Simulation summary

amorphous Ti71Al20Nb9 oxide by r²SCAN with HSE06's shift (remark: a learned potential made the glass) => calculated Tauc-plot optical bandgap 4.12 eV, refractive index at 633 nm 2.282
a-Si<sub>0.94</sub>Zr<sub>0.06</sub>O<sub>0.138</sub>N<sub>1.241</sub> by r²SCAN with HSE06's shift (remark: a learned potential made the glass) => calculated Tauc-plot optical bandgap 3.77 eV, refractive index at 633 nm 2.076
a-La<sub>2</sub>O<sub>3</sub> by r²SCAN with HSE06's shift (remark: a learned potential made the glass) => calculated Tauc-plot optical bandgap 4.77 eV, refractive index at 633 nm 2.081
amorphous Zn54Si26W20 oxide by r²SCAN with HSE06's shift (remark: a learned potential made the glass) => calculated Tauc-plot optical bandgap 4.08 eV, refractive index at 633 nm 1.821
a-Sn<sub>6</sub>Ge<sub>50</sub>As<sub>13</sub>S<sub>31</sub> (at.%) by r²SCAN with HSE06's shift (remark: a learned potential made the glass; this method failed a lab check: Tauc gap, between like materials) => calculated Tauc-plot optical bandgap 0.491 eV
amorphous Ti80Nb14Pb6 oxide by r²SCAN with HSE06's shift (remark: a learned potential made the glass) => calculated Tauc-plot optical bandgap 3.89 eV, refractive index at 633 nm 2.422
a-(SiO<sub>2</sub>)<sub>0.701</sub>(Na<sub>2</sub>O)<sub>0.195</sub>(B<sub>2</sub>O<sub>3</sub>)<sub>0.104</sub> by r²SCAN with HSE06's shift (remark: a learned potential made the glass) => calculated Tauc-plot optical bandgap 6.11 eV, refractive index at 633 nm 1.479
a-(La<sub>2</sub>O<sub>3</sub>)<sub>0.382</sub>(TiO<sub>2</sub>)<sub>0.473</sub>(Ta<sub>2</sub>O<sub>5</sub>)<sub>0.145</sub> by r²SCAN with HSE06's shift (remark: a learned potential made the glass) => calculated Tauc-plot optical bandgap 4.61 eV, refractive index at 633 nm 2.132
a-(SiO<sub>2</sub>)<sub>0.667</sub>(K<sub>2</sub>O)<sub>0.167</sub>(Na<sub>2</sub>O)<sub>0.1</sub>(P<sub>2</sub>O<sub>5</sub>)<sub>0.067</sub> by r²SCAN with HSE06's shift (remark: a learned potential made the glass) => calculated Tauc-plot optical bandgap 6.00 eV, refractive index at 633 nm 1.480
a-(SiO<sub>2</sub>)<sub>0.64</sub>(ZnO)<sub>0.36</sub> by r²SCAN with HSE06's shift (remark: a learned potential made the glass) => calculated Tauc-plot optical bandgap 4.60 eV, refractive index at 633 nm 1.597
a-Si<sub>0.68</sub>Y<sub>0.2</sub>Al<sub>0.12</sub>O<sub>1.338</sub>N<sub>0.335</sub> by r²SCAN with HSE06's shift (remark: a learned potential made the glass) => calculated Tauc-plot optical bandgap 5.57 eV, refractive index at 633 nm 1.735
a-(Ta<sub>2</sub>O<sub>5</sub>)<sub>0.54</sub>(La<sub>2</sub>O<sub>3</sub>)<sub>0.3</sub>(Nb<sub>2</sub>O<sub>5</sub>)<sub>0.16</sub> by r²SCAN with HSE06's shift (remark: a learned potential made the glass) => calculated Tauc-plot optical bandgap 4.61 eV, refractive index at 633 nm 2.093
a-Ge<sub>30</sub>As<sub>15</sub>Se<sub>55</sub> (at.%) by r²SCAN with HSE06's shift (remark: a learned potential made the glass; this method failed a lab check: Tauc gap, between like materials) => calculated Tauc-plot optical bandgap 1.33 eV
a-(ZrO<sub>2</sub>)<sub>0.8</sub>(TeO<sub>2</sub>)<sub>0.2</sub> by r²SCAN with HSE06's shift (remark: a learned potential made the glass) => calculated Tauc-plot optical bandgap 4.13 eV, refractive index at 633 nm 2.196
a-HfO<sub>1.15</sub>N<sub>0.567</sub> by r²SCAN with HSE06's shift (remark: a learned potential made the glass) => calculated Tauc-plot optical bandgap 3.40 eV, refractive index at 633 nm 2.372
a-Ge<sub>33</sub>Si<sub>17</sub>Te<sub>50</sub> (at.%) by r²SCAN with HSE06's shift (remark: a learned potential made the glass; this method failed a lab check: Tauc gap, between like materials) => calculated Tauc-plot optical bandgap 0.671 eV
amorphous Ge25Se50Te25 by r²SCAN with HSE06's shift (remark: a learned potential made the glass; this method failed a lab check: Tauc gap, between like materials) => calculated Tauc-plot optical bandgap 1.13 eV
a-(SiO<sub>2</sub>)<sub>0.621</sub>(Y<sub>2</sub>O<sub>3</sub>)<sub>0.214</sub>(Al<sub>2</sub>O<sub>3</sub>)<sub>0.166</sub> by r²SCAN with HSE06's shift (remark: a learned potential made the glass) => calculated Tauc-plot optical bandgap 6.29 eV, refractive index at 633 nm 1.680
a-As<sub>28</sub>Sb<sub>8</sub>Te<sub>40</sub>Se<sub>24</sub> (at.%) by r²SCAN with HSE06's shift (remark: a learned potential made the glass; this method failed a lab check: Tauc gap, between like materials) => calculated Tauc-plot optical bandgap 0.912 eV
a-(PbO)<sub>0.667</sub>(Ta<sub>2</sub>O<sub>5</sub>)<sub>0.333</sub> by r²SCAN with HSE06's shift (remark: a learned potential made the glass) => calculated Tauc-plot optical bandgap 3.90 eV, refractive index at 633 nm 2.227
a-(HfO<sub>2</sub>)<sub>0.71</sub>(Ta<sub>2</sub>O<sub>5</sub>)<sub>0.29</sub> by r²SCAN with HSE06's shift (remark: a learned potential made the glass) => calculated Tauc-plot optical bandgap 4.91 eV, refractive index at 633 nm 2.099
a-(GeO<sub>2</sub>)<sub>0.5</sub>(PbO)<sub>0.5</sub> by r²SCAN with HSE06's shift (remark: a learned potential made the glass) => calculated Tauc-plot optical bandgap 3.73 eV
amorphous Ta50Bi35Nb15 oxide by r²SCAN with HSE06's shift (remark: a learned potential made the glass) => calculated Tauc-plot optical bandgap 4.02 eV, refractive index at 633 nm 2.207
amorphous Zn48Ge24W20In8 oxide by r²SCAN with HSE06's shift (remark: a learned potential made the glass) => calculated Tauc-plot optical bandgap 3.99 eV, refractive index at 633 nm 1.912